Compound, Case, Method, Enthalpy relative to the NiAs-type phase [meV/atom]
zinc-blende calcium telluride, at 1.5 GPa, PBEsol, 380.7